With r²SCAN+rVV10//rev-vdW-DF2, we obtain for Co(CO)$_3$(NO)(ads) on CoAl(110) with Al/Co termination (remark: the same calculation in rev-vdW-DF2 missed its lab check on binding energies; some starts fell apart, so it may be short-lived; the slab's lower magnetic state isn't used) a G$_{ads}$ (harmonic), 10 Pa, 200 °C of -1.80 eV, a G$_{ads}$ (harmonic), 10 Pa, 300 °C of -1.50 eV and a G$_{ads}$ (harmonic), 10 Pa, 400 °C of -1.21 eV.
Calculations on gaseous [BaCl2]2 with PBE0-D3(BJ) yield a smallest Ba-Cl interatomic distance, central atom to ligand of 2.749 Å, a d$_{max}$(Ba-Cl), center to ligand of 3.076 Å, an intrinsic atomic orbital charge on the central Ba of 1.82 e, a Bader partial charge on the Ba centre of 1.61 e and a M···M distance (M = central atom) of 3.913 Å.
Calculations on an O vacancy near the interface of amorphous Al2O3 on amorphous InGaZnO4 (1.2 Å into the amorphous Al2O3 from interface 1) with HISS (remark: one site in one model; shallow levels aren't counted; includes a wider rearrangement of the stack; a lower structure may be missing) yield a most stable charge state over the full E$_F$ range of the a-InGaZnO$_4$ bandgap of 2 e.
With rev-vdW-DF2//r²SCAN+rVV10, we obtain for C$_2$H$_2$ on OH/H-terminated Si(100)-(2×1), one of each per dimer, with the OH groups all on one side of the dimer row (coverage 0.85 per nm², reacted: 2 of its C on 1 Si, inserted into a surface bond, and in the surface 1 Si-Si bond opened) (remark: not checked against measurements; other products may be lower) a reaction energy for chemisorption from the gas, with reaction at the surface (negative = exothermic) of -2.05 eV.
Calculations on an O atom (bonded to 2 In and 2 Zn; 3.88 Å from the defect) at interstitial H (charge -1; as a hydroxyl; nearest metals Ga at 2.3 Å, In at 2.5 Å, Ga at 2.6 Å, In at 2.8 Å and Ga at 2.9 Å) in amorphous In-Ga-Zn-O (In:Ga:Zn = 1:2:1) with HSE06 on r²SCAN geometries (remark: such values missed their lab check; a learned potential made the glass; it may ionize in a larger cell; metals trap two of the electrons, and in HSE06 such forms are almost never as stable as charge +1; includes a lasting rearrangement of the glass) yield a ¹⁷O quadrupolar coupling constant C_Q of 2.07 MHz.
Calculations on an F atom (in F4S; bonded to S; F-S 1.62 Å) of reacted SF6 (split into F4S (on Co) and 2 × F (on Co)) on bare Co(0001) (coverage 1.19 per nm²) with RPBE ΔSCF on r²SCAN+rVV10 geometries (remark: not checked against measurements; other products may be lower) yield a F 1s core-electron binding energy shift (ΔCEBE) relative to F bound to S in an isolated SF$_6$ molecule once the adsorbate-free substrate's work function is added of -3.36 eV.
Calculations on the reaction O-H* + Mo(NtBu)2(NMe2)2 → O-Mo(NtBu)(NHtBu)(NMe2)2* (Mo(NtBu)2(NMe2)2 = bis(tert-butylimido)bis(dimethylamido)molybdenum) on amorphous SiO$_2$ with 4.1 OH/nm² (1.45 nm² cell, gas at 10 Pa) with transition-state theory on optB88-vdW//r²SCAN+rVV10 (remark: r2SCAN+rVV10 missed its lab check on sticking probabilities; a lower path may exist; one patch of a glass that a learned potential made; the adsorbed and transition states count from slightly different forms of the surface; the product can fall back, so it assumes a further step that takes 1 s; the reference surface relaxed to a lower form; the slab has a lower form; with estimated vibrations) yield a lg(r$_{net}$ / s⁻¹) per site, competing pathways excluded, T = 150 °C of 1.2, a lg(r$_{net}$ / s⁻¹) per site, competing pathways excluded, T = 250 °C of -2.2, a lg(r$_{net}$ / s⁻¹) per site, competing pathways excluded, T = 350 °C of -5.2 and a lg(r$_{net}$ / s⁻¹) per site, competing pathways excluded, T = 450 °C of -7.4.
With one-shot HSE06 on r²SCAN+rVV10 orbitals and geometries, we obtain for an unsupported 8-cation-layer Hf$_{0.5}$Zr$_{0.5}$O$_2$ (112) slab cleaved from the tetragonal P42/nmc phase (indexed on a 3.6 × 3.6 × 5.2 Å cell, Hf and Zr in alternate planes, with 3 NH3 taken up on each face per 37 Å² cell) (remark: not checked against measurements; it may have no barrier to the lower form; only metastable) a surface energy γ (mean of both faces, relative to the crystal and free NH3 at 0 K) of 0.47 J m⁻² and a ΔE vs. bulk m-phase (P21/c) and free NH$_3$ at 0 K of 260.5 meV per cation.